Calculated properties

bixbyite In₂O₃ (Ia-3), vacancy-titanium pair (v(In)–Ti(In)), charge -1, spin 1/2, on the In site with 6 O at a mean 2.18 Å and the In site with 6 O at a mean 2.19 Å, about C1 symmetry, nucleus: In with 6 O at 2.13 to 2.23 Å, 4.7 Å from the atom with the most spin | HSE (remark: this charge is never the stable one; the isotropic part lacks core polarization) | isotropic hyperfine coupling constant a_iso for ¹¹⁵In -19.2 MHz | ¹¹⁵In dipolar hyperfine coupling T (A∥ = A_iso + 2T) 0.95 MHz
InGaZnO₄ (indium gallium zinc oxide) (P2/m), zinc-aluminum pair (Zn(Ga)–Al(Ga)), Ga and Zn ordered in rows, charge 0, spin 1/2, about Cs symmetry, nucleus: In with 6 O at 2.15 to 2.23 Å, 4.42 Å from the atom with the most spin, mean of 2 alike | PBEsol on HSE06 geometries (remark: the isotropic part lacks core polarization) | isotropic hyperfine coupling constant a_iso for ¹¹⁵In -10.2 MHz | ¹¹⁵In dipolar hyperfine coupling T (A∥ = A_iso + 2T) 0.50 MHz
zinc-blende InP (F-43m), interstitial P, charge +2, spin 1/2, about C3v symmetry, nucleus: In with 4 P at 2.53 to 2.75 Å, 5.04 Å from the atom with the most spin, mean of 3 alike | PBEsol on HSE06 geometries (remark: this charge is never the stable one; the isotropic part lacks core polarization) | isotropic hyperfine coupling constant a_iso for ¹¹⁵In 9.30 MHz | ¹¹⁵In dipolar hyperfine coupling T (A∥ = A_iso + 2T) 1.97 MHz